Computed values

According to DFT (PBE), cubic SrTaO3 has a Poisson's ratio (Hill average) of 0.309, a longitudinal speed of sound in a polycrystal of 6.101 km/s, a transverse speed of sound in a polycrystal of 3.207 km/s and an elastic Debye temperature of 449.4 K.

At the r2SCAN0 level, Zr3TiSe8 [#25] shows a calculated band gap of 2.0 eV.

According to DFT (PBE), a sheet of GeBi2Te4 (+1.5% biaxial strain in its plane) has an energy relative to the unstrained cell of 2.920 meV/atom and a mean in-plane stress, positive in tension of 1.383 N/m.

According to HSE06@PBE, Ge4SSe3 [#6] has a calculated smallest direct gap of 1.529 eV.

According to DFT (PBE), Ti5Mo2C3N4 [#8] (+3% biaxial strain in the (001) plane) has a density of states within about 0.4 eV of the Fermi level of 0.439 states/eV per atom.

According to DFT (PBE), OsRuAl4 [#12] (+1.2% shear strain between [010] and [100]) has an energy relative to the unstrained cell of 1.094 meV/atom and a shear stress of 2.087 GPa.

At the DFT (PBE) level, GeSiCSn [#160] shows a volume of 19 Å³/atom.

Measurements on Ge2Sb2Te5 (P-3m1) find an optical gap of 0.5 eV (hexagonal). At the r2SCAN+rVV10 level, trigonal Ge2Sb2Te5 shows a calculated smallest direct gap of 0.357 eV.

At the MACE-MPA-0 (machine-learned potential) level, V4NbN5 [#166] shows a formation energy of -1.0 eV/atom.

At the PBE+D3(BJ) level, β-Bi2Pd (+2.4% biaxial strain in the (001) plane) shows a density of states within about 0.2 eV of the Fermi level of 0.387 states/eV per atom, a mean Fermi velocity of 8.719 10⁵ m/s, an energy relative to the unstrained cell of 8.921 meV/atom and a mean in-plane stress, positive in tension of 2.461 GPa.

According to DFT (PBEsol), Hf3ZrN4 [#221] has a volume of 12 Å³/atom.

According to WC, a sheet of ZrS2 (-1.5% uniaxial strain along a shortest lattice vector) has an electron affinity of 5.4 eV.

At the DFT (PBEsol) level, Fe2InP [#4] (-1.6% biaxial strain in the (100) plane) shows a density of states within about 0.2 eV of the Fermi level of 0.713 states/eV per atom, a spin polarisation near the Fermi level of -62.39 %, a largest spin moment on one atom of 1.430 μB, an energy relative to the unstrained cell of 3.625 meV/atom and a mean in-plane stress, positive in tension of -2.682 GPa.

At the DFT (r2SCAN) level, a sheet of TaNbS2Se2 (-0.8% biaxial strain in its plane) shows a density of states within about 0.2 eV of the Fermi level of 0.479 states/eV per atom.

At the DFT (PBE) level, BaSnTi2O6 [Pmm2] shows a calculated band gap of 1.4 eV.

At the DFT (LDA) level, WMoSe4 [Pmn21] shows a formation energy of -0.6 eV/atom.